{"formula": "model SiOCH: methylated a-SiO2, 2.8 Si-CH3 nm⁻², 1.4 OH nm⁻²", "case": "reaction [C5H9N2]* + RuO4 → [C5H9N2]O2RuO2* at a full inhibitor layer of 1,3-dimethylimidazol-2-ylidene (bound by IMe + H* → C5H9N2*; 0.7 per nm²), 1.45 nm² cell, gas at 10 Pa", "xc": "transition-state theory on r²SCAN+rVV10", "remark": "not checked against measurements; an unconfirmed saddle; one patch of a glass that a learned potential made; the slab may have a lower form; with estimated vibrations", "Ea(from adsorbed state, 250 °C) in the Arrhenius rate law [eV]": 0.70, "log10 of the pre-exponential factor for the reaction from the adsorbed state in s⁻¹ at 250 °C": 11.9, "log10 k_fwd (k_fwd in s⁻¹, adsorbed reactant) at 250 °C": 5.2, "log10(forward TOF / s⁻¹) at 250 °C, without the back reaction": -2.3}